| formula | symmetry | case | functional | lowest optical phonon frequency at Γ (imaginary shown as negative) [cm⁻¹] |
|---|---|---|---|---|
| Ge₃Si | R3m, rhombohedral | -3% biaxial strain in (101̄0), no Poisson relaxation | GFN1-xTB (tight binding) | 45.36 |
| CdI2-type platinum diselenide | - | +2% uniaxial deformation along [0001], cell otherwise fixed | rev-vdW-DF2 | 163.2 |
| Ni2SSe | R-3m | - | DFT-PBEsol | 107.8 |
| hcp ruthenium | - | - | BLYP | 173.7 |